[PBEsol ΔSCF on HSE06 geometries] Al2O3 on 4H-SiC(0001), O atom (bonded to 4 Al at 1.87 to 2.20 Å; 4.7 Å from the defect's centre; 4.0 Å into the amorphous Al2O3 from the interface at the C face (000-1) of 4H-SiC) at an O vacancy (charge +2; 1.8 Å into the amorphous Al2O3 from the interface at the C face (000-1) of 4H-SiC) in a stack (remark: atoms' shifts narrowly missed their lab check; one small model of the interface; includes a wider rearrangement of the stack; atoms move off their sites): O 1s binding energy shift with respect to the same atom without the defect = 1.70 eV, ΔEB^initial(O 1s) vs. the same atom without the defect = 1.82 eV, ΔEB^final(O 1s), screening term only, vs. the same atom without the defect = -0.12 eV
[HSE06] Ge-doped wurtzite Zn0.67Mg0.33O with Ge on 4.17% of cation sites and charge-compensating vacancies on 4.17% of cation sites, zero pressure, one Zn28Mg16Ge2O48 SQS (remark: the same calculation in r2SCAN+rVV10 missed its lab check): optical dielectric constant normal to the c-axis = 3.26, optical dielectric constant along the c-axis = 3.31
[HSE06] an O vacancy with added H near the interface of orthorhombic Hf0.5Zr0.5O2(100) on amorphous SiO2, 5.9 Å into the orthorhombic Hf0.5Zr0.5O2 from interface 1 (remark: one site in one model; a metastable level; the passivant doesn't stay bonded at the defect; its depth differs with its charge; this method missed its lab check): CTL (+2/+1) relative to the o-Hf0.5Zr0.5O2 VBM = 1.24 eV
[r²SCAN molecular dynamics] α-cristobalite SiO2(101) with 4.9 F per nm², then modified (O replaced by 2 F: 3.7 per nm²), recoil ejection of SiF3 from the surface, kick along the outward normal to the group SiF3 as a whole, which has 1 Si-O bond to the surface and whose Si lies 1.02 Å below the highest atom, 1.63 nm² cell at 0 K, one trajectory after a recoil of 10.96 eV, the departing fragment being the kicked atoms with any ligands that hung on them, less any that have broken away: restoring force on the departing fragment at 192.45 fs = -2.33 eV/Å, restoring force on the departing fragment at 240.45 fs = 0.65 eV/Å
[r²SCAN on HSE06 geometries] AlN (aluminum nitride), Hf_Al, charge -1, spin 1, about Cs symmetry, nucleus: Al with 4 N at 1.87 to 1.91 Å, 3.35 Å from the atom with the most spin (remark: the ground state is unsure; the isotropic part lacks core polarization): isotropic component of the aluminum-27 hyperfine interaction = 18.5 MHz, ²⁷Al anisotropic hyperfine constant b (A∥ = a + 2b) = 0.93 MHz
[LAK ΔSCF on r²SCAN geometries] amorphous phase of In-Ga-Zn-O with 1:1:4 cation stoichiometry, O atom (of those within 4 Å) whose 1s level changes most at interstitial H (charge -1) (remark: not checked against measurements; a learned potential made the glass; without the cell's charged background, about 0.2 eV higher per unit of positive charge; some sites include a lasting rearrangement of the glass; most sites probably have a lower form): chemical shift of the O 1s binding energy with respect to its average in the defect-free film, averaged over the 5 O atoms bound to 1 In and 3 Zn = -0.53 eV
[HSE06 on r²SCAN geometries] amorphous In-Ga-Zn oxide (In:Ga:Zn = 3:2:1), O atom (bonded to 1 In, 1 Ga and 1 Zn; 3.56 Å from the defect) at an O vacancy (charge 0; the missing O was bonded to 3 In; nearest metals In at 1.9 Å, In at 1.9 Å, In at 2.5 Å, In at 3.0 Å and Ga at 3.4 Å) (remark: such values missed their lab check; a learned potential made the glass): C_Q (e²qQ/h) of ¹⁷O = 6.42 MHz
[transition-state theory with Eckart tunneling on PBE0-D3(BJ)//ωB97X-D3(BJ)] the gas-phase protolysis HfCl3F + HF → HfCl2F2 + HCl (remark: the same calculation in ωB97M-V missed its lab check on rates): log10 k_HPL at 100 °C (k in cm³/molecule/s) = -12.4, log10 k_HPL at 200 °C (k in cm³/molecule/s) = -12.6, log10 k_HPL at 300 °C (k in cm³/molecule/s) = -12.6, log10 k_HPL at 400 °C (k in cm³/molecule/s) = -12.6
[harmonic transition-state theory on RPBE//rev-vdW-DF2] the reaction SiClI3* → SiI3* + Cl* on Si-terminated C49-TiSi2(021) (axes a < c < b) (remark: the surface itself rearranges; an adsorbate has partly split; the path may rise further; only an estimate, as no saddle converged; further bonds break past the saddle): log10(k_rev/s⁻¹) at 300 °C, per site at unit coverages = 2.7
[r2SCAN] centrosymmetric orthorhombic (Pbcn) HfO2 with Y dopants on 6.25% and Ta dopants on 6.25% of the metal sites, lattice-matched to the polar phase's (001) plane under -2% biaxial strain, own minimum-energy orientation, cation disorder from a single Hf28Y2Ta2O64 SQS (remark: not checked against measurements): pseudocubic lattice parameter, shortest axis = 4.941 angstrom, intermediate axis length of the pseudocubic unit cell = 5.150 angstrom, longest pseudocubic lattice parameter = 5.760 angstrom
[r²SCAN+rVV10] oxygen vacancy near the a-Y2O3/a-SiO2 interface, 1.3 Å into the amorphous Y2O3 from interface 1, total charge 0, reaction: among the atoms of the O vacancy + H2, a step that breaks Y-O, Y-H, Y-O and Y-H and forms Y-H, Y-O, Y-H and Y-H (remark: one path at one site in one model; a more direct path may be much lower; an end point may not be fully relaxed; more than one step, with one saddle converged; the path dips below its end; not checked against measurements): backward barrier = 1.29 eV
[HSE06] monoclinic O2Zr (space group P2_1/c), Mo_Zr, charge -1, spin 3/2, about C1 symmetry, nucleus: O with 3 Zr at 2.14 to 2.25 Å and 1 Mo at 2.16 Å, 2.16 Å from the atom with the most spin: oxygen-17 hyperfine interaction tensor eigenvalue closest to zero = 0.27 MHz, principal component of A(¹⁷O) with the second-largest magnitude = 0.43 MHz, ¹⁷O principal hyperfine coupling constant (largest in magnitude) = 3.58 MHz, core spin-polarisation contribution to A_iso(¹⁷O) = 0.79 MHz